DFT results

When gaseous RuI4⁺ (doublet, cation of: ruthenium tetraiodide) is calculated with ωB97M-V//ωB97X-D3(BJ), the electronic energy of the quartet relative to the doublet is 0.32 eV.

We ran r²SCAN-D4//ωB97X-D3(BJ) on gaseous Zr(NMe2) (name: (dimethylamido)zirconium) (remark: a ground state's spin is unsure) and found that its electronic energy of the quartet relative to the doublet is -0.06 eV.

When gaseous ZrCl2⁻ (doublet, anion of: zirconium dichloride) is calculated with PBE0-D3(BJ)//ωB97X-D3(BJ), the electronic energy of the quartet relative to the doublet is -0.01 eV.

We ran B2GP-PLYP-D3(BJ)//ωB97X-D3(BJ) on gaseous Mo(NtBu)(NH2)2⁻ (doublet, anion of: diamido(tert-butylimido)molybdenum) and found that its electronic energy of the quartet relative to the doublet is 0.58 eV.

When gaseous Ni(OH)(acac)⁺ (doublet, cation of: (acetylacetonato)(hydroxo)nickel) is calculated with ωB97M-V//ωB97X-D3(BJ) (remark: a ground state's spin is unsure; spin-contaminated), the electronic energy of the quartet relative to the doublet is 0.03 eV.

We ran r²SCAN-D4//ωB97X-D3(BJ) on gaseous Ru(PH3)⁻ (doublet, anion of: (phosphine)ruthenium) (remark: a ground state's spin is unsure) and found that its electronic energy of the quartet relative to the doublet is 0.34 eV.

When gaseous OsOF2⁺ (doublet, cation of: difluorooxoosmium) is calculated with ωB97M-V//ωB97X-D3(BJ), the electronic energy of the quartet relative to the doublet is 0.53 eV.

We ran ωB97M-V//ωB97X-D3(BJ) on gaseous MnBr(CO)3⁻ (doublet, anion of: bromotricarbonylmanganese) and found that its electronic energy of the quartet relative to the doublet is 0.25 eV.

When gaseous Ru(OMe)2⁺ (doublet, cation of: dimethoxoruthenium) is calculated with ωB97M-V//ωB97X-D3(BJ) (remark: a ground state's spin is unsure), the electronic energy of the quartet relative to the doublet is 0.22 eV.

We ran ωB97M-V//ωB97X-D3(BJ) on gaseous MoCl2(CO)2⁺ (doublet, cation of: dicarbonyldichloromolybdenum) and found that its electronic energy of the quartet relative to the doublet is 0.30 eV.

When gaseous IrHF3 (name: trifluorohydridoiridium) is calculated with PBE0-D3(BJ)//ωB97X-D3(BJ), the electronic energy of the quartet relative to the doublet is 0.15 eV.

We ran PBE0-D3(BJ)//ωB97X-D3(BJ) on gaseous NbF3⁻ (doublet, anion of: niobium trifluoride) (remark: a ground state's spin is unsure) and found that its electronic energy of the quartet relative to the doublet is -0.12 eV.

When gaseous TaCl(OMe) (name: chloro(methoxo)tantalum) is calculated with r²SCAN-D4//ωB97X-D3(BJ) (remark: a ground state's spin is unsure), the electronic energy of the quartet relative to the doublet is -0.06 eV.

We ran B2GP-PLYP-D3(BJ)//ωB97X-D3(BJ) on gaseous Ta(NEtMe)3⁻ (doublet, anion of: tris(ethylmethylamido)tantalum) (remark: spin-contaminated; an electronic state is unsure; the ion is at best metastable) and found that its electronic energy of the quartet relative to the doublet is 0.28 eV.

We ran PBE0-D3(BJ)//ωB97X-D3(BJ) on gaseous HfCp(NMe2)⁻ (doublet, anion of: (cyclopentadienyl)(dimethylamido)hafnium) and found that its electronic energy of the quartet relative to the doublet is 0.26 eV.

When gaseous NiBr2⁺ (doublet, rearranged, cation of: nickel dibromide) is calculated with B2GP-PLYP-D3(BJ)//ωB97X-D3(BJ) (remark: a ground state's spin is unsure), the electronic energy of the quartet relative to the doublet is 0.13 eV.

We ran r²SCAN-D4//ωB97X-D3(BJ) on gaseous NiCl2⁺ (doublet, cation of: nickel dichloride) (remark: a ground state's spin is unsure) and found that its electronic energy of the quartet relative to the doublet is -0.57 eV.

When gaseous TiMe2⁻ (doublet, anion of: dimethyltitanium) is calculated with PBE0-D3(BJ)//ωB97X-D3(BJ), the electronic energy of the quartet relative to the doublet is 0.14 eV.

When gaseous TaCl(NH2) (name: amidochlorotantalum) is calculated with r²SCAN-D4//ωB97X-D3(BJ) (remark: a ground state's spin is unsure), the electronic energy of the quartet relative to the doublet is -0.06 eV.

We ran PBE0-D3(BJ)//ωB97X-D3(BJ) on gaseous RhBr(CO)⁺ (doublet, cation of: bromo(carbonyl)rhodium) and found that its electronic energy of the quartet relative to the doublet is 0.30 eV.

We ran ωB97M-V//ωB97X-D3(BJ) on gaseous W(O)H2⁻ (doublet, anion of: dihydridooxotungsten) (remark: a ground state's spin is unsure) and found that its electronic energy of the quartet relative to the doublet is 0.10 eV.

We ran ωB97M-V//ωB97X-D3(BJ) on gaseous RuOI2⁺ (doublet, cation of: diiodooxoruthenium) and found that its electronic energy of the quartet relative to the doublet is 0.29 eV.

We ran B2GP-PLYP-D3(BJ)//ωB97X-D3(BJ) on gaseous ZrClI⁻ (doublet, anion of: chloroiodozirconium) (remark: a ground state's spin is unsure) and found that its electronic energy of the quartet relative to the doublet is 0.24 eV.

When gaseous Co(SiH3)(CO)⁺ (doublet, cation of: carbonyl(silyl)cobalt) is calculated with PBE0-D3(BJ)//ωB97X-D3(BJ), the electronic energy of the quartet relative to the doublet is 0.27 eV.